DFT results

At the r2SCAN+rVV10 level, SiF₄ on 1 ML H-capped Si(110) (one H atop each top Si) (molecular adsorbate, areal density 0.80 nm⁻²) (remark: not checked against measurements) shows an electronic adsorption energy ΔE_ads, exothermic negative of -0.19 eV.
At the harmonic transition-state theory on optB88-vdW//rev-vdW-DF2 level, the decomposition of NbBr₅* to NbBr₄* + Br* over silicon-terminated NbSi₂(101̄2) with preadsorbed hydrogen (9.8 atoms/nm²) (1.53 nm² of surface per periodic cell) (remark: the same calculation in rev-vdW-DF2 missed its lab check on clean surfaces' barriers; the surface itself rearranges; the layer rearranges into a higher form than its reference, and a lower one may exist; it may split as it lands; may be too fast, as any rise to the separated fragments isn't counted) shows a decadic logarithm of the forward rate coefficient in s⁻¹ at 200 °C of 11.6, a decadic logarithm of the forward rate coefficient in s⁻¹ at 300 °C of 11.8 and a decadic logarithm of the forward rate coefficient in s⁻¹ at 400 °C of 11.9.
At the DD-RSH-CAM level, tin at the phosphorus position (SnP) in cubic Ga₃AlP₄ in No. 215 (chemically ordered alloy) (remark: this method missed its lab check on levels) shows a luminescence band width at 300 K for capture of an electron by the defect with charge 0 of 0.33 eV.
According to r2SCAN meta-GGA, a Zn atom (bonded to 3 O; to 4 O without the defect; 1.79 Å from the defect) at an O vacancy holding one H (charge -1; as H on metal; the missing O was bonded to 1 In and 2 Zn; nearest metals Zn at 1.6 Å, Zn at 1.8 Å, In at 1.8 Å, In at 2.8 Å and Zn at 2.8 Å) in amorphous indium gallium zinc oxide with an atomic ratio of In:Ga:Zn = 1:1:4 (remark: not checked against measurements; a learned potential made the glass; metals trap two of the electrons, and in HSE06 such forms are almost never as stable as charge +1; without the cell's charged background, about 0.2 eV higher per unit of positive charge; with the core hole its sign may differ) has a Zn 1s BE shift (initial state only) vs. mean Zn BE of the defect-free film of 1.04 eV and an initial-state Zn 1s core-level shift (CLS) from the same atom's binding energy in the pristine structure of 0.89 eV.
At the transition-state theory on RPBE//r2SCAN+rVV10 level, the reaction O-Ni(acac)* + H2S → O-Ni(SH)* + Hacac (co-reactant's ligand exchange; following O-H* + Ni(acac)2 → O-Ni(acac)* + Hacac; the grafted Ni is bonded to one O and one OH of the surface) on α-cristobalite SiO₂(101) surface with a single-silanol density of 4.9 nm⁻² (cell cross-section 1.63 nm² parallel to the surface) (remark: r2SCAN+rVV10 missed its lab check on barriers) shows a log10 of the gas-surface reaction rate in s⁻¹ per free site at a reactant gas pressure of 1 Torr and 100 °C of -1.3, a log10 of the gas-surface reaction rate in s⁻¹ per free site at a reactant gas pressure of 1 Torr and 200 °C of -0.6, a log10 of the gas-surface reaction rate in s⁻¹ per free site at a reactant gas pressure of 1 Torr and 300 °C of -0.2 and a log10 of the gas-surface reaction rate in s⁻¹ per free site at a reactant gas pressure of 1 Torr and 400 °C of 0.2.
According to PBEsol on HSE06 geometries, the complex formed by hafnium at the aluminum position and a hydrogen interstitial defect (Hf_Al–Hᵢ) in theta-Al₂O₃ (net charge +1, electron spin 1/2, host Al site with 6 bonds to O averaging 1.93 Å, symmetry close to Cs) (remark: this charge is never the stable one) has a net unpaired spin on all aluminum atoms combined of 0.12 electrons, a net unpaired spin on all hydrogen atoms combined of 0.32 electrons, a net unpaired spin on all hafnium atoms combined of 0.18 electrons and a net unpaired spin on all oxygen atoms combined of 0.38 electrons.
At the LAK on r2SCAN geometries level, a Zn atom (bonded to 4 O at 1.94 to 2.03 Å) (the lower in coupling of 2 such) in amorphous GaZnO_x (Ga/Zn = 1/5) (non-defective cell, melt-quench realization 7) (remark: such values missed their lab check; a learned potential made the glass) shows a ⁶⁷Zn quadrupolar coupling constant C_Q of 16.3 MHz.
According to r2SCAN+rVV10 on rescaled r2SCAN geometries, S trapped at a vacancy of Ni in cubic Ni₃Si in No. 221 (S with 11 Ni and 1 Si neighbors, one Si leaving its site to form the antisite Si_Ni, incl. vacancy formation, μ_S from S₂(g), μ_Ni from pure Ni) (remark: not checked against measurements) has a dissolution energy neglecting zero-point vibrations of 1.45 eV and an energy of dissolution (r2SCAN ZPVE included) of 1.46 eV.
According to transition-state theory on rev-vdW-DF2 on r2SCAN+rVV10 geometries, one H2 molecule in Si-rich a-SiN:H with 13 at.% H (Si₅₂N₅₆H₁₆ model) (remark: not checked against measurements; the glass is a bond-switching model; uncertain by an order of magnitude or more; a real film may be far more permeable; in some cells what the saddle joins is unconfirmed, or a lower path may be missing, or the top is approximate, as no saddle converged) has a median log10 gas permeability over 5 cells (mol·m⁻¹·s⁻¹·Pa⁻¹, dilute limit, 25 °C) of -41.7, a median log10 gas permeability over 5 cells (mol·m⁻¹·s⁻¹·Pa⁻¹, dilute limit, 200 °C) of -31.2 and a median log10 gas permeability over 5 cells (mol·m⁻¹·s⁻¹·Pa⁻¹, dilute limit, 400 °C) of -25.9.
According to PBEsol on r2SCAN geometries, yttrium diffusion by exchange with a vacancy in hexagonal TaB₂ in No. 191 (substituting for Ta, as a complex with a vacant Ta site) (remark: not checked against measurements) has a solute–vacancy binding enthalpy at 0 K (positive when the pair is bound) of 0.00 eV.
At the HSE06-D3(BJ) on r2SCAN+rVV10 geometries level, a bilayer of GaSe-type GaInS2 (S-Ga-In-S from the bottom) on SnS2 in AbC CaaC stacking (site order bottom to top, uppercase = anion, coherently strained layers) (remark: not checked against measurements; sensitive to the layer spacing, which this method didn't relax) shows an energy relative to AbC AbbA stacking of 108.13 meV per unit cell.
According to PBEsol on rescaled r2SCAN geometries, a free-standing 0.42 nm diameter [110] nanowire of TaN in Fm-3m (4 atoms per repeat, as Ta2N2, in a competing spin state with moments of up to 0.23 μB that sum to 0.47 μB) has an energy per 4-atom cell relative to the spin state with moments of up to 0.31 μB summing to 0.66 μB of 0.009 eV.